| Formula | Case | Theory | Remark | Nuclear quadrupole coupling constant C_Q of ¹⁷O [MHz] | Asymmetry parameter of the nuclear quadrupole interaction |
|---|---|---|---|---|---|
| amorphous InGaZnO4 (cooled at 3 K/ps) | O atom (neighbours Ga at 1.84 Å (which has 5 O), Zn at 2.01 Å (4 O), In at 2.13 Å (6 O), In at 2.30 Å (5 O); 3.32 Å from the defect) at an O vacancy holding one H (charge -1; as H on metal; the missing O was bonded to 2 In and 1 Ga; nearest metals Ga at 1.7 Å, In at 1.8 Å, In at 2.2 Å, Ga at 3.3 Å and Zn at 3.5 Å) | LAK on r²SCAN geometries | such values missed their lab check; a learned potential made the glass; it may ionize in a larger cell; metals trap two of the electrons, and in HSE06 such forms are almost never as stable as charge +1 | -2.86 | 0.34 |